First-principles data

Calculations on Ba$_{2}$BiInSe$_{5}$ (space group Cmc2$_{1}$, no. 36) with r2SCAN+rVV10 yield a mass density of 6.04 g/cc, a decomposition energy (negative if stable) of -24 meV/atom and an atomisation energy per atom of 4.03 eV/atom. In experiments on it, the density is 6.049 g/cm³ (single crystal, 293 K, X-ray density, single-crystal X-ray diffraction).
Calculations on Sc4HfN5 (space group Immm) with r2SCAN yield a mass density of 6.25 g/cc, a decomposition energy (negative if stable) of 6 meV/atom, an atomisation energy per atom of 6.83 eV/atom and a density of states at the Fermi energy of 0.13 per eV per atom.
Calculations on Cu$_{2}$BeSnTe$_{4}$ (space group Pc, no. 7) with r2SCAN+rVV10 yield a mass density of 5.97 g/cc, a decomposition energy (negative if stable) of 23 meV/atom and an atomisation energy per atom of 3.42 eV/atom.
Calculations on LiPt$_{3}$ (space group Pm$\bar{3}$m, no. 221) with r2SCAN yield a mass density of 17.23 g/cc, a decomposition energy (negative if stable) of 15 meV/atom, an atomisation energy per atom of 5.09 eV/atom and a density of states at the Fermi energy of 0.53 per eV per atom.
With rev-vdW-DF2, we obtain for PdGa$_{8}$Ge$_{3}$Br$_{32}$ (space group C2/m, no. 12) a mass density of 4.07 g/cc.
Calculations on HfNCl (space group R$\bar{3}$m, no. 166) with r2SCAN+rVV10 yield a mass density of 7.46 g/cc, a decomposition energy (negative if stable) of -159 meV/atom and an atomisation energy per atom of 6.46 eV/atom.
With r2SCAN+U, we obtain for NiAsO3 (space group P1) a mass density of 5.02 g/cc and a decomposition energy (negative if stable) of 55 meV/atom.
Calculations on antiperovskite Fe$_{3}$RhN with r2SCAN yield a mass density of 8.38 g/cc, a decomposition energy (negative if stable) of 44 meV/atom, an atomisation energy per atom of 4.97 eV/atom and a density of states at the Fermi energy of 0.62 per eV per atom.
Calculations on Th$_{7}$Co$_{3}$ (space group P6$_{3}$mc, no. 186) with r2SCAN yield a mass density of 11.84 g/cc, a decomposition energy (negative if stable) of -10 meV/atom, an atomisation energy per atom of 5.72 eV/atom and a density of states at the Fermi energy of 1.11 per eV per atom.
With r2SCAN, we obtain for Pd$_{5}$CuAs (space group P4/mmm, no. 123) a mass density of 10.47 g/cc, a decomposition energy (negative if stable) of 13 meV/atom, an atomisation energy per atom of 4.14 eV/atom and a density of states at the Fermi energy of 0.41 per eV per atom.
Calculations on MgCdS$_{2}$ (space group P$\bar{4}$m2, no. 115) with r2SCAN yield a mass density of 3.48 g/cc, a decomposition energy (negative if stable) of 17 meV/atom and an atomisation energy per atom of 3.40 eV/atom.
Calculations on MgBe$_{15}$Ge$_{16}$P$_{32}$ (space group P$\bar{4}$, no. 81) with HSE06 yield a mass density of 3.40 g/cc and a decomposition energy (negative if stable) of 11 meV/atom.
With r2SCAN, we obtain for NiRh$_{2}$ (space group Immm, no. 71) a mass density of 11.40 g/cc, a decomposition energy (negative if stable) of 41 meV/atom, an atomisation energy per atom of 5.14 eV/atom and a density of states at the Fermi energy of 1.39 per eV per atom.
Calculations on Hf$_{3}$Co (space group Cmcm, no. 63) with r2SCAN yield a mass density of 12.87 g/cc, a decomposition energy (negative if stable) of 49 meV/atom, an atomisation energy per atom of 6.11 eV/atom and a density of states at the Fermi energy of 0.97 per eV per atom.
With PBEsol, we obtain for Sc$_{3}$MgRu$_{2}$ (space group P4/mmm, no. 123) a mass density of 5.43 g/cc, a decomposition energy (negative if stable) of -7 meV/atom and a density of states at the Fermi energy of 0.62 per eV per atom.
With r2SCAN, we obtain for LaNi$_{4}$B (space group P6/mmm, no. 191) a mass density of 8.26 g/cc, a decomposition energy (negative if stable) of -2 meV/atom, an atomisation energy per atom of 5.17 eV/atom and a density of states at the Fermi energy of 0.40 per eV per atom.
Calculations on Ta$_{2}$V$_{3}$Ge (space group P6$_{3}$/mmc, no. 194) with r2SCAN+rVV10 yield a mass density of 10.99 g/cc, a decomposition energy (negative if stable) of 16 meV/atom, an atomisation energy per atom of 6.22 eV/atom and a density of states at the Fermi energy of 1.11 per eV per atom.
With r2SCAN, we obtain for Ni$_{5}$SiB (space group P4/nbm, no. 125) a mass density of 8.00 g/cc, a decomposition energy (negative if stable) of 27 meV/atom, an atomisation energy per atom of 5.22 eV/atom and a density of states at the Fermi energy of 0.59 per eV per atom.
Calculations on Y$_{11}$MoF$_{36}$ (space group P1, no. 1) with r2SCAN yield a mass density of 5.30 g/cc, a decomposition energy (negative if stable) of 57 meV/atom and an atomisation energy per atom of 5.99 eV/atom.
With HSE06, we obtain for tetragonal HgO a mass density of 12.62 g/cc and a decomposition energy (negative if stable) of 225 meV/atom. Experiment gives HgO (montroydite, Pnma) a density of 11.23 g/cm³ (298 K).
With r2SCAN, we obtain for CaCr$_{4}$C$_{4}$ (space group I4/m, no. 87) a mass density of 5.06 g/cc, a decomposition energy (negative if stable) of 11 meV/atom, an atomisation energy per atom of 5.24 eV/atom and a density of states at the Fermi energy of 0.36 per eV per atom.
Calculations on CoTi$_{2}$O$_{5}$ (space group Cmc2$_{1}$, no. 36) with r2SCAN+U yield a mass density of 4.22 g/cc and a decomposition energy (negative if stable) of 30 meV/atom.
With r2SCAN, we obtain for BaCu3Al2 (space group Cmcm) a mass density of 5.64 g/cc, a decomposition energy (negative if stable) of 4 meV/atom, an atomisation energy per atom of 3.74 eV/atom and a density of states at the Fermi energy of 0.46 per eV per atom.
With r2SCAN, we obtain for LuHfIr$_{2}$ (space group P4/mmm, no. 123) a mass density of 16.96 g/cc, a decomposition energy (negative if stable) of 12 meV/atom, an atomisation energy per atom of 7.26 eV/atom and a density of states at the Fermi energy of 0.43 per eV per atom.